Simulation summary

Q: What does rev-vdW-DF2 give for Hf2ZrSnSe7S (Cm)?
A: The calculated band gap is 0.00 eV.

Q: What does PBEsol+DMFT give for the niobium boride Nb2B3 (C2/c)?
A: The long-time d-shell moment in the paramagnet (maximum over sites) is 0.049 μ_B and the largest instantaneous d-shell magnetic moment is 1.684 μ_B.

Q: What does PET-OMat-S (machine-learned potential) give for the neutral Nb vacancy (V_Nb) (site 2 of 4) in zirconium tantalum niobium nitride ZrTaNb4N6 (P3m1) (pure-element reservoirs, 48-atom supercell)?
A: The formation energy E_f is 1.29 eV.

Q: What does MACE-MPA-0 (machine-learned potential) give for a neutral Hf-on-Cu antisite defect (Hf_Cu) (13-fold site) in Hf5Cu3 intermetallic (P4/mmm) (32-atom cell, Hf-rich growth conditions)?
A: The formation energy E_f is 0.91 eV.

Task: estimate the SOGGA11 result for the neutral Fe vacancy (V_Fe) (8-fold site) in Ti3Fe4Ga intermetallic (P4/mmm) (periodic cell with 32 atoms) (remark: doubtful: a label or description may not fit the structure that was computed).
Answer: density of states N(E) averaged over approximately EF ± 0.4 eV 0.550 states/eV per atom

Task: estimate the r²SCAN+rVV10 result for MgLaNi2P2 (P-3m1).
Answer: density of states N(E) averaged over approximately EF ± 0.2 eV 0.462 states/eV per atom

Task: estimate the N12 result for a (311)-oriented surface of L12 Fe3Pt (6.6 Å thick film).
Answer: density of states N(E) averaged over approximately EF ± 0.2 eV 1.196 states/eV per atom, spin polarization P close to the Fermi level -73.81 % and maximum local spin moment 2.861 μ_B

Q: What does r2SCAN meta-GGA give for the gold bismuth telluride AuBiTe3 (Cmc21)?
A: The volume per atom is 34.7 A^3/atom.

Q: What does PBEsol+D3(BJ) give for Cs2Mg2KTlTe4 (Cm) (remark: doubtful: it includes the strain energy of another functional's geometry)?
A: The E_form is -0.81 eV per atom.

Task: estimate the r²SCAN-L result for Pb substituting for Mg in MgTi2Sn (P4/mmm) (25% Pb).
Answer: density of states N(E) averaged over approximately EF ± 0.4 eV 0.886 states/eV per atom

Task: estimate the r2SCAN meta-GGA result for an Al substitutional on Sn (Al_Sn) (next to 6 Ag and 6 Sn) in Au2Ag7Sn3 intermetallic (Amm2) (1-in-9 replacement).
Answer: substitution energy E_sub -0.37 eV

Q: What does HSE06 hybrid DFT give for a Pb substitutional on Al (Pb_Al) in vanadium aluminum carbide V3Al2C (P4132) (1-in-8 replacement)?
A: The density of states N(E) averaged over approximately EF ± 0.4 eV is 0.380 states/eV per atom.

Task: estimate the GGA-PBEsol result for a (100)-oriented surface of Nb8In intermetallic (I4/mmm) (14.7 Å thick film).
Answer: E_vac − EF 3.98 eV

Q: What does HSE06 hybrid DFT give for the neutral Ti vacancy (V_Ti) in Ti2NbZn intermetallic (I4/mmm) (pure-element reservoirs, 36-atom supercell) (remark: doubtful: it includes the strain energy of another functional's geometry)?
A: The formation energy E_f is 1.90 eV.

Task: estimate the HSE06 hybrid DFT result for a (110)-oriented surface of zirconium titanium niobium nitride Zr2TiNbN4 (P4mm) (6.7 Å thick film) (remark: doubtful).
Answer: density of states N(E) averaged over approximately EF ± 0.2 eV 0.311 states/eV per atom

Q: What does SG4 give for the neutral Pt vacancy (V_Pt) (site 2 of 2) in YRh2Pt intermetallic (C2/m) (periodic cell with 36 atoms)?
A: The density of states N(E) averaged over approximately EF ± 0.4 eV is 0.775 states/eV per atom.